Calculated properties

Formula & Symmetry & Case & Theory & Linear thermal expansivity at 300 K by molecular dynamics using a universal machine-learned force field [×10⁻⁶ K⁻¹] \\
\hline
ScNbSnB2 & P3m1 & temperature: 1200 & PET-MAD, by classical dynamics at 300 K & 10.0 \\
Na$_2$Ca(CO$_3$)$_2$ & P1 & temperature: 800 & PET-MAD, by classical dynamics at 300 K & 29.0 \\
Ni$_3$Si$_7$P$_{10}$ & Cm & temperature: 800 & PET-MAD, by classical dynamics at 300 K & 6.5 \\
ZrReBe & Pnma & temperature: 1600 & PET-MAD, by classical dynamics at 300 K & 9.0 \\
Li2SeCl6 & P1 & temperature: 400 & PET-MAD, by classical dynamics at 300 K & 59.2 \\